First-principles data

| Formula | Space group | Case | Functional | Remark | Result |
|---|---|---|---|---|---|
| Mg₃CdZn₂O₆ | #156 | +1% strain along [112̄0], no Poisson relaxation | GGA-PBE | - | hole conductivity effective mass (directional harmonic mean) 0.828 m_e; strain-induced change in total energy 0.556 meV atom⁻¹; axial stress under uniaxial loading (tensile positive) 1.651 GPa |
| PtTa₂S₄Se₂ | - | nanosheet | GGA-PBEsol | - | E_f -0.83 eV/atom |
| MnFe | #221 | +3% strain along [111], no Poisson relaxation | MACE-MPA-0 (machine-learned potential) | - | strain-induced change in total energy 8.872 meV atom⁻¹; axial stress under uniaxial loading (tensile positive) 8.207 GPa |
| Zr2As3PS12 | Pm | - | LDA | doubtful | hole conductivity effective mass (directional harmonic mean) 0.817 m_e |
| Pb2TiSnO6 | P4mm | -1% uniaxial strain along [110] | rVV10 | - | mean ε_trans 0.633 % |
| ZrI4 | P2/c | - | HSE | - | computed energy band gap 2.56 eV |
| MgMn₆Ga₃As₃ | #187 | (0001) in-plane biaxial strain of +2.4%, no out-of-plane cell relaxation | GGA-PBE | - | mean distance to the closest neighbouring atom 2.584 angstrom; d_min(Mn–first shell) 2.551 angstrom; distance from manganese to the furthest atom in its first coordination sphere 2.699 angstrom |
| Sn₂Si₄C₃Ge₃ | #8 | - | GGA-PBEsol | - | DOS near EF (about ±0.4 eV) 0.156 states/eV per atom |
| ordered Ga₀.₅AlIn₀.₅O₃ | #8 | (001) in-plane biaxial strain of +2%, no out-of-plane cell relaxation | HSE06@PBE | - | computed min. direct gap 3.618 eV |
| ordered Sn₀.₂₅Ge₀.₁₂₅Si₀.₆₂₅ | #8 | - | GFN1-xTB (tight binding) | - | shear modulus (VRH average) 30.64 GPa; isotropic Young's modulus in the Voigt–Reuss–Hill (VRH) scheme 77.00 GPa |
| V₂Nb₃CN₄ | #71 | - | GGA-PBE | - | E_f -1.07 eV/atom |
| Zn3Se2 | P4mm | - | PET-OMat-S (machine-learned potential) | - | lowest zone-center optical phonon frequency (negative if imaginary) 18.70 1/cm |
| AuCu9Ga2 | P3m1 | +1.6% biaxial strain in the (0001) plane | GGA-PBE | doubtful | DOS near EF (about ±0.4 eV) 0.322 states/eV per atom |
| Mg₂AgSn₂ | #141 | same cell size and shape as Li₂AgSn₂ | GGA-PBE | - | DOS near EF (about ±0.2 eV) 0.391 states/eV per atom |
| PbSi₃C₂Ge₂ | #8 | - | LDA | - | cell volume per atom 17.7 A^3/atom |
| HfTaCSi | R3m | - | PET-OMat-S (machine-learned potential) | without LO-TO splitting | top zone-centre optical mode 627 1/cm |